Computed values

[SCAN] Zr₂ZnAl in I4/mmm: DOS near E_F (about ±0.2 eV) = 0.715 states/eV per atom, average electron speed at the Fermi level = 4.106 10⁵ m/s
[GGA-PBEsol] Nb3Co2Ga3 in P-62m: DOS near E_F (about ±0.2 eV) = 0.656 states/eV per atom, spin polarization near E_F = 2.49 %, G_VRH = 75.42 GPa, Hill Young's modulus E_H = 197.9 GPa, C11 = 267.3 GPa, C12 = 109.6 GPa
[HSE] Zr₂AgCu in P4mm, constrained to the Ti₂AgCu lattice: DOS near E_F (about ±0.2 eV) = 0.411 states/eV per atom, average electron speed at the Fermi level = 6.352 10⁵ m/s
[AM05] C54 titanium disilicide in Fddd: DOS near E_F (about ±0.2 eV) = 0.363 states/eV per atom